Calculated properties

wurtzite GaN, pair made of a F interstitial defect and N-site F, in its lowest form at each charge | HSE06 (remark: not checked against measurements) | hydrostatic strain-induced shift in formation energy for charge state q = +1 at ΔV/V = -1.5%, with E_F at the valence band maximum 247 meV | hydrostatic strain-induced shift in formation energy for charge state q = +1 at ΔV/V = +1.5%, with E_F at the valence band maximum -242 meV | strain-induced shift in formation energy under +2% in-plane biaxial strain on (001), q = +1, E_F = E_VBM -483 meV | ΔE_form (-1% strain, uniaxial stress ∥ [100], q = +1, E_F at VBM, most stable orientation) 115 meV | ΔE_form (+1% strain, uniaxial stress ∥ [100], q = +1, E_F at VBM, most stable orientation) -105 meV
ClF3 on an initially clean (10-10) surface of AlN, coverage 1.08 per nm², reacted: split into Cl (on N) and 3 × F (on Al), 3 Cl-F bonds opened | rev-vdW-DF2//r2SCAN+rVV10 (remark: not checked against measurements) | reactive chemisorption energy, gas-phase reference (negative = exothermic) -10.20 eV
β-Si3N4(0001) (NH2: 6.0 nm⁻², NH: 6.0 nm⁻²), band of the symmetric N-H stretch of weakly hydrogen-bonded NH2 bonded to Si (2 modes per cell) at the reacting site before the step N-H* + SiMe2(NMe2)2 → N-SiMe(NMe2)2* + CH4, 1.5 nm² cell | PBEsol (remark: not checked against measurements) | surface-normal component of the infrared intensity per cell 3.9 km/mol
amorphous HfO2 film surface with an areal OH density of 6.7/nm², reaction O-H* + HfI4 → O-HfI3* + HI at a full inhibitor layer of ethanol (bound by EtOH + OH* → C2H5O* + H2O; 5.9 per nm²), less one molecule per cell,, 1.19 nm² cell | ωB97M-V//r2SCAN+rVV10 (remark: not checked against measurements; one patch of a glass that a learned potential made) | reaction energy from the separated reactants to the separated products 0.50 eV
transition state of the gas-phase protolysis MoH2Cp2 + HCl → MoHCp2Cl + H2, singlet path | ωB97X-D3(BJ) | length of the Mo-H bond being cleaved 2.36 angstrom | Mo-H Mayer bond order (breaking bond) 0.19 | length of the H-Cl bond being cleaved 2.22 angstrom | H-Cl Mayer bond order (breaking bond) 0.07 | interatomic distance R(Mo-Cl) of the incipient bond 3.14 angstrom | forming-bond Mo-Cl Mayer BO 0.36
gaseous RuBr(CO)3, name: bromotricarbonylruthenium | binary-encounter-Bethe (BEB) theory on Hartree-Fock orbitals with an ωB97M-V threshold (remark: not checked against measurements; Hartree-Fock's electronic state may differ from DFT's) | total cross section for ionization by electron impact at 70 eV 16.2 Å² | total cross section for ionization by electron impact at 100 eV 16.1 Å² | total cross section for ionization by electron impact at 200 eV 13.3 Å² | total cross section for ionization by electron impact at 500 eV 8.12 Å² | total cross section for ionization by electron impact at 1000 eV 5.01 Å²
trimethyl(pyrrolidino)silane adsorbed on bare β-Mo2N(001), coverage 0.69 per nm², intact | r2SCAN+rVV10 (remark: the surface is metastable, as it has a lower form) | E_def(surface) 0.16 eV | deformation energy of the adsorbate 0.39 eV | adsorbate-surface interaction energy E_int at the adsorbed geometry -2.19 eV | non-local van der Waals contribution to the adsorption energy -0.86 eV
carbon-doped oxide (SiCOH) with one CH3 for every three Si (amorphous Si30C10O55H30 model), one HF molecule, at one cell's lowest site, centred 2.34 Å from the nearest atom of the undisturbed glass, closest contact H to O 1.63 Å | PBE0-D3(BJ) on r2SCAN+rVV10 geometries (remark: not checked against measurements; the glass is a bond-switching model) | insertion energy (from the gas phase, negative when bound) -0.51 eV
Gd-doped zinc-blende Al0.83Sc0.17N (4.17% of cations replaced), stress-free, one quasi-random Al38Sc8Gd2N48 cell | r2SCAN+rVV10 | mean Bader charge on Al atoms 2.48 e | mean Bader charge on Sc atoms 1.86 e | mean Bader charge on Gd atoms 1.83 e | mean Bader charge on N atoms -2.35 e
H-terminated Si(110) (one H per surface Si atom), etch step (*Si)(*SiH)2SiF + F2(g) → (*SiH)2SiF2 + *SiF (F2 breaking the Si-Si back bond), 1.25 nm² cell | r2SCAN+rVV10 (remark: not checked against measurements) | relative energy of the product (separated reactants = 0) -7.60 eV
gas-phase dissociative ionization e⁻ + SiMe3(OMe) → SiMe2(OMe) + CH3⁺ + 2 e⁻ | B2GP-PLYP-D3(BJ)//ωB97X-D3(BJ) (remark: not checked against measurements) | thermodynamic threshold energy at 0 K 13.66 eV
4H-SiC [P6_3mc, hexagonal], pair made of C-site B and C-site B, in its lowest form at each charge | DD-r2SCAN (remark: not checked against measurements) | (0/−) CTL above the VBM 1.22 eV | dε(0/-1)/dP, referenced to the VBM 7 meV/GPa | shift per unit pressure of the (0/-1) trap depth measured from the conduction band edge, E_C − E_T -4 meV/GPa
H-transfer step from adsorbed CHNH2 to the W(110) surface, CHNH2* → CHNH* + H* | r2SCAN+rVV10//rev-vdW-DF2 (remark: the same calculation in rev-vdW-DF2 missed its lab check) | forward activation barrier from the adsorbed reactant 0.76 eV
TiN (100), bare, reaction C4H9S* + H2 → BuSH + H* at a full inhibitor layer of butanethiol (bound by BuSH → C4H9S* + ½ H2; 5.6 per nm²), 1.78 nm² cell | r2SCAN+rVV10 (remark: this method missed its lab check on layers' densities and losses) | adsorbed-product state energy with respect to the isolated reactants 0.53 eV | reaction energy from the separated reactants to the separated products 1.44 eV | energy cost of desorbing the volatile by-product 0.91 eV
O vacancy near the a-Al2O3/ZnO(11-20) interface, 0.5 Å into the amorphous Al2O3 from interface 1, total charge +2, reaction: H in the O vacancy + H on a nearby anion → the vacancy + H2 | HSE06 + transition-state theory with a kT/h prefactor (remark: one path at one site in one model; the products have a lower arrangement; not checked against measurements) | log10 of the ZPE-corrected reverse rate constant in s⁻¹ at 125 °C 9.9 | log10 of the ZPE-corrected reverse rate constant in s⁻¹ at 400 °C 11.4
hydrogen-terminated germanium (100)-(2×1) with one hydrogen atom at each end of every dimer, band of the symmetric C-H stretch of CH3 bonded to N (the lower in wavenumber of 2 such; 2 modes per cell) at the reacting site after the step Ge-H* + Hf(NEtMe)4 → Ge-Hf(NEtMe)3* + HNEtMe, 1.3 nm² cell | r2SCAN+rVV10 (remark: the product may have lower forms) | intensity-weighted mean harmonic frequency 2907 cm-1 | anharmonic vibrational frequency in the Morse approximation 2774 cm-1 | ν̃_harm with H replaced by ²H 2087 cm-1